Calculated properties

Na2BaIrO4 (I-4m2) by optPBE-vdW => total magnetic moment per atom 0.00 Bohr magnetons per atom